Calculated properties

Compound, Method, Closest Ti separation at the diffusion saddle point (lowest-barrier hop) [Å], "Saddle-point height over the outermost atom of the clean surface, lowest-energy hopping path [Å]", Size of the adatom's Hirshfeld spin moment at the activated state of the easiest hop [μB]
a single Ru adatom on Ti(0001) under 1.5% of biaxial tension, DFT-PBEsol, 2.24, 1.56, 0.00